Simulation summary

According to optB88-vdW//rev-vdW-DF2, SiHCl<sub>3</sub> on Ni/Si-terminated NiSi(111) with preadsorbed acac (1.9 nm⁻²) (1.54 nm² cell, acac: acetylacetonate) (remark: the same calculation in rev-vdW-DF2 missed its lab check on clean surfaces; the clean surface's cell may differ in width) has a change in adsorption energy from the clean surface (positive if weaker) of -0.15 eV. At the transition-state theory with Eckart tunneling on ωB97M-V//ωB97X-D3(BJ) level, the protolytic cleavage of a ligand from Ta(CH<sub>3</sub>)<sub>3</sub>Cl<sub>2</sub> by CH<sub>3</sub>C(O)OH yielding Ta(CH<sub>3</sub>C(O)O)(CH<sub>3</sub>)<sub>2</sub>Cl<sub>2</sub> and CH<sub>4</sub> in the gas phase (remark: this method missed its lab check on rates) shows a log10 of the rate constant in cm³ molecule⁻¹ s⁻¹ (100 °C, high-pressure limit) of -16.4, a log10 of the rate constant in cm³ molecule⁻¹ s⁻¹ (200 °C, high-pressure limit) of -16.3, a log10 of the rate constant in cm³ molecule⁻¹ s⁻¹ (300 °C, high-pressure limit) of -16.2 and a log10 of the rate constant in cm³ molecule⁻¹ s⁻¹ (400 °C, high-pressure limit) of -16.0. According to r²SCAN+rVV10, OH/TaC(100), clean surface (adsorbed as the whole molecule, 0.78 per square nanometre) has a net Bader charge on the adsorbate of -0.61 e, a work function change on adsorption of 0.04 eV and a magnitude of the adsorbate's Hirshfeld spin moment of 0.00 μB. At the r2SCAN meta-GGA level, an H atom (neighbours In at 1.77 Å (which has 4 O), In at 1.91 Å (5 O); nearest O at 2.34 and 2.67 Å) at an O vacancy with one H 3.4 Å away (charge 0; as H on metal; the missing O was bonded to 3 In and 1 Ga; the metals nearest to the vacant site are In at 1.6 Å, Ga at 2.2 Å, In at 2.3 Å, In at 3.3 Å and Ga at 3.6 Å) in In-Ga-O in the amorphous phase (In:Ga at. ratio 1:1) (remark: not checked against measurements; a learned potential made the glass; this form is never the stable one in HSE06) shows an isotropic ¹H hyperfine coupling of 14.6 MHz, a principal ¹H hyperfine value (smallest in size) of 13.1 MHz, a principal ¹H hyperfine value (middle in size) of 13.7 MHz and a principal ¹H hyperfine value (largest in size) of 16.9 MHz. According to r²SCAN-D4//ωB97X-D3(BJ), the product complex of the gas-phase ligand exchange AlF3 + SnCl4 → AlClF2 + SnCl3F (singlet) (remark: not checked against measurements) has an enthalpy at 298 K relative to the separated reactants of -80.0 kJ/mol. At the ωB97M-V/SMD//B3LYP-D4 level, the aqueous cleavage of the Ge-Ge bond of Ge(OGeH3)2(GeH3)-GeH3 (a cluster model of germanium under its native oxide) by HF (plus 3 explicit H2O, etchant conc. 1 M, proceeding associatively) (remark: this method missed its lab check; rough, as its top isn't a saddle; ωB97M-V's barriers for Ge and SiGe are far above those from measured etch rates) shows a Gibbs energy barrier at 25 °C (largest rise from the reactants or any minimum reached first) of 123.8 kJ/mol, a log10 of the Eyring rate per bond in s⁻¹ (25 °C, 1 mol/L of etchant) of -8.9 and a log10 of the second-order Eyring rate constant per bond in L mol⁻¹ s⁻¹ (25 °C, dilute limit) of -8.9. According to r²SCAN on r²SCAN+rVV10 geometries, a surface Si atom (bonded to 3 N, and to O of the adsorbate; 0.2 Å above the adsorbate-free surface's top heavy atom) beside intact adsorbed H2O on β-Si<sub>3</sub>N<sub>4</sub> (10-10) surface without adsorbates (coverage 0.76 × 10¹⁴ cm⁻²) has a Bader charge of Si (ground state) of 3.10 e and a Bader charge of Si (with the core hole, counting its charge) of 3.11 e. According to r²SCAN molecular dynamics, one impact of a neutral 15 eV Ar atom on (2×1)-O phase on Mo(110), with half a monolayer of O in threefold hollow sites (perpendicular incidence, aimed 0.1 Å off the highest Mo atom, path 1.77 Å from O (1.1 Å above the top) and 1.78 Å from O (1.1 Å above the top), substrate at 0 K, depths from the host's highest atom, positive downward, negative above) (remark: one trajectory, not a mean) has a kinetic energy of the slab (at 334.5 fs) of 3.00 eV.